First-principles data

Calculations on gaseous Ru(cyclo[CHCHCHCHN])(Si(OH)3) with r²SCAN-D4//ωB97X-D3(BJ) yield a singlet–triplet gap (E<sub>T</sub> − E<sub>S</sub>) of 54.1 kJ/mol.